orthorhombic Co2Pt2Fe (Imm2, no. 44) | SCAN+rVV10 | electronic density of states near the Fermi level (within about 0.2 eV): 0.646 states/eV per atom | degree of spin polarisation around EF: -50.58 % | largest local spin magnetic moment μ_spin: 3.080 μB
tetragonal VAl2 (I4/mmm, no. 139) | HSE (remark: not the ground state) | electronic density of states near the Fermi level (within about 0.2 eV): 0.346 states/eV per atom | degree of spin polarisation around EF: -6.98 % | polycrystalline shear modulus in the Voigt-Reuss-Hill approximation: 55.65 GPa | E_VRH: 144.8 GPa | C11: 180.0 GPa | C12: 117.5 GPa
tetragonal MgTaCoAu (P4mm, no. 99) | SCAN+rVV10 | electronic density of states near the Fermi level (within about 0.2 eV): 0.739 states/eV per atom | average Fermi velocity: 3.451 10⁵ m/s
tetragonal Sc4Bi2SeS (I-4m2, no. 119), using the In4Bi2SeS cell parameters | GGA-PBEsol | electronic density of states near the Fermi level (within about 0.2 eV): 0.643 states/eV per atom
orthorhombic Ti3Si (Cmcm, no. 63) | BEEF-vdW | electronic density of states near the Fermi level (within about 0.2 eV): 0.759 states/eV per atom
rhombohedral In3B2As2Sb3 (R3m, no. 160) | GGA-PBEsol | electronic density of states near the Fermi level (within about 0.2 eV): 0.272 states/eV per atom
orthorhombic La2YBiTe2 (Imm2, no. 44), +2.4% uniaxial strain parallel to [001] | AM05 | electronic density of states near the Fermi level (within about 0.2 eV): 0.592 states/eV per atom
tetragonal Ni5Sn2 (P4/mmm, no. 123), using the Pt5Sn2 cell parameters | r²SCAN | electronic density of states near the Fermi level (within about 0.2 eV): 0.674 states/eV per atom | polycrystalline shear modulus in the Voigt-Reuss-Hill approximation: 23.28 GPa | E_VRH: 54.65 GPa | C11: 52.53 GPa | C12: 9.46 GPa | C13: 18.55 GPa